DFT results

With HSE06 ΔSCF on r2SCAN geometries, we obtain for a boron–scandium defect pair (B_Mg–Sc_Mg) in magnesium oxide (MgO) (charge 0, atom: B with 2 O at 1.47 to 1.50 Å and 2 Mg at 2.51 to 2.53 Å, part of the defect) (remark: such values missed their lab check, which had only other elements) a B 1s core-level shift with respect to B_Mg in the +1 charge state of -3.67 eV.
Calculations on a beryllium–vacancy defect pair (Be_B–V_N) in h-boron nitride in P63/mmc (at the measured lattice, charge -2, atom: B with 2 N at 1.51 to 1.58 Å, 1 B at 1.92 Å and 1 Be at 2.10 Å, 1.2 Å from the defect) with HSE06 ΔSCF on r2SCAN geometries (remark: such values missed their lab check, which had only other elements) yield a change in boron 1s binding energy from its perfect-crystal value of -3.50 eV.
With PBEsol ΔSCF on r2SCAN geometries, we obtain for a boron–antimony defect pair (B_Ge–Sb_Ge) in germanium (Ge) (at the measured lattice, charge 0, atom: B with 3 Ge at 2.14 Å and 1 Sb at 2.33 Å, part of the defect) (remark: such values missed their lab check, which had only other elements; one k-point can split like atoms by about 0.3 eV) a B 1s core-level shift with respect to B_Ge in the -1 charge state of 0.41 eV.
With r2SCAN ΔSCF, we obtain for B on Be's site next to B on Be's site in wurtzite BeO in P63mc (charge -2, atom: B with 2 O at 1.44 to 1.60 Å, 1 B at 1.53 Å and 1 Be at 2.09 Å, part of the defect) (remark: such values missed their lab check, which had only other elements) a B 1s core-level shift with respect to B_Be in the +1 charge state of -6.16 eV, a B 1s initial-state CLS vs. B_Be (q = +1) of -4.91 eV and a final-state component of the B 1s CLS (vs. B_Be with q = +1) of -1.25 eV.